Computed values

InPd5Mg2 (Pbam, No. 55) was studied in r²SCAN, where its ε_2 at 3 eV excluding the intraband (Drude) term equals 8.7 and its ε_2 at 5 eV excluding the intraband (Drude) term equals 5.6. Within r²SCAN, MnHfAs2 (P-3m1, No. 164) is found to have a mean Bader basin volume V_Bader of Hf of 14.0 Å3, a mean Bader basin volume V_Bader of Mn of 12.1 Å3 and a mean Bader basin volume V_Bader of As of 24.9 Å3. GaPt4Sr2Ge3 (P-4m2, No. 115) was studied in r²SCAN, where its bulk modulus B_0 equals 110 GPa. InK3I4 (Cmmm, No. 65) was studied in r²SCAN+rVV10, where its m_e* equals 0.58 m_0. YTeBr (Pmmn, No. 59) was studied in r²SCAN+rVV10, where its calculated electronic band gap equals 1.59 eV. Within r²SCAN, SnNi6Zr (P4/mmm, No. 123) is found to have a reflectance dip wavelength of 430 nm and a reflectance at the dip minimum of 48 %. Within r²SCAN+rVV10, AcLi2KCl6 (R3, No. 146) is found to have an EFG V_zz (K) of 1.46 ×10²¹ V/m², a quadrupole asymmetry parameter for potassium of 0.00, an abs(C_Q) for K of 2.12 MHz, a highest NQR transition frequency for K of 1.06 MHz, an EFG V_zz (Ac) of 20.2 ×10²¹ V/m² and a quadrupole asymmetry parameter for actinium of 0.00. Within r²SCAN, Na3As (Fm-3m) is found to have an electron occupation of the 4s subshell per arsenic atom of 1.8, an occupied As 4s band centre relative to the VBM of -9.08 eV, an electron occupation of the 4p subshell per arsenic atom of 4.8 and an occupied As 4p band centre relative to the VBM of -0.96 eV.